Compound, Space group, System, observed, Method, Remark, Result
Zn3CdO2SeS, P1, -, -, HSE06, doubtful: it includes the strain energy of another functional's geometry, enthalpy of mixing ΔH_mix from the C2 end members Zn3CdO2S2 and Zn3CdO2Se2 4.326 meV/atom
famatinite-type Cu3AsSe4, -, uniaxially strained by -0.8% along [001], "unstrained Cu3AsSe4 (I-42m): density = 5.61 g/cm³; unstrained Cu3AsSe4 (tetragonal, sphalerite-like, I-42m): a = 5.57, c = 10.957 Å", r2SCAN, -, lattice constant a 5.583 Å; cell parameter along the c axis 10.97 Å; theoretical density 5.649 g/cm3; mean NN distance 2.391 Å; minimum distance from Cu to its nearest neighbors 2.378 Å; distance from copper to the furthest atom in its first coordination sphere 2.404 Å
Pd5In, P-62m, -, -, MACE-MPA-0 (machine-learned potential), -, lowest Γ-point phonon frequency excluding acoustic modes (imaginary reported as negative) 74.94 cm-1
MnPtCu2, I4/mmm, +3% uniaxial strain along [110], -, PET-OMat-S (machine-learned potential), without LO-TO splitting, top zone-centre optical mode 227 cm-1
Cu2S, C2/m, -, Cu2S (phase not stated): band gap = 1.2 eV (0 K), rVV10, -, computed Eg 0.00 eV
Zr2Se, P-3m1, -, -, HSE12s, without LO-TO splitting, top zone-centre optical mode 236 cm-1
TlYTe2, R3m, -, -, r2SCAN, -, formation enthalpy -1.25 eV per atom
WPdPt, Cmcm, -, -, HSE06, -, formation enthalpy -0.26 eV per atom
Sc2Se3, Immm, -, -, LDA, -, energy relative to the R-3 phase 3.16 meV/atom
MgYCuAs2, Cm, -, -, r2SCAN, -, lattice constant a 7.194 Å; lattice parameter b 4.156 Å; cell parameter along the c axis 6.878 Å; theoretical density 5.275 g/cm3; mean NN distance 2.601 Å; mean nearest-neighbour (NN) distance of arsenic for a coordination number of 7 2.729 Å
Cu2In, C2/c, under biaxial strain of +1.2% in the (010) plane, -, HSE06, -, lowest Γ-point phonon frequency excluding acoustic modes (imaginary reported as negative) 46.74 cm-1
Ru2PtNi, Cmmm, under biaxial strain of +0.8% in the (100) plane, -, r2SCAN, -, distance from platinum to the furthest atom in its first coordination sphere 2.685 Å; (100) out-of-plane strain -0.768 %
CaScAu2Ga2, P-3m1, at 8 gigapascals, -, r2SCAN+SOC, -, volume per atom 18.3 Å^3/atom
In2Ga2S3Se, R3m, "biaxially strained by +2% in the (0001) plane, cell otherwise fixed", -, r2SCAN+D3(BJ), -, mean NN distance 2.476 Å; minimum distance from In to its nearest neighbors 2.516 Å; distance from indium to the furthest atom in its first coordination sphere 2.795 Å
PdSn2, Fm-3m, -, -, HSE06, -, "near-Fermi-level density of states (DOS, window half-width ≈ 0.2 eV) 0.312 states/eV per atom; average band velocity magnitude at EF 11.72 10⁵ m/s; Hill-averaged shear modulus GH 24.05 GPa; VRH Young's modulus 66.28 GPa; elastic stiffness coefficient c11 124.0 GPa; elastic stiffness coefficient c12 73.96 GPa"
NbRhCo4, F-43m, -, -, r2SCAN, -, lowest Γ-point phonon frequency excluding acoustic modes (imaginary reported as negative) 111.3 cm-1